[HSE] N-on-Si substitutional center near the interface of SiO2 with the polar basal planes of 4H-SiC, SiC side of interface 2 between C-face 4H-SiC(000-1) and SiO2, depth 0.6 Å, site with bonds to 4 C (remark: one site in one model; this method missed its lab check): C-13 Fermi-contact coupling constant of the atom with the highest spin density, charge state 0 = 116.9 MHz